First-principles data

Formula; Symmetry; Case; Functional; Remark; E_form [eV]
Mg3Ir2RhSn3; P-62m; neutral v_Sn defect, 27-atom supercell, elemental reference states; DFT-HSE06; doubtful: it includes the strain energy of another functional's geometry; 2.25
AgSbSe3; C2/m; neutral Se_Ag defect, 30-atom supercell, elemental reference states; vdW-DF2; doubtful: it includes the strain energy of another functional's geometry; 0.90
Ba2LuIrO6; Fm-3m; neutral Lu_Ba defect, 30-atom supercell, elemental reference states; r2SCAN+rVV10; doubtful: it includes the strain energy of another functional's geometry; -0.01
Hf3ZrS7Te; Pm; neutral Zr-on-Hf antisite (next to 4 S), 24-atom cell, from the pure elements; HSE06+D3(BJ); doubtful: it includes the strain energy of another functional's geometry; -0.02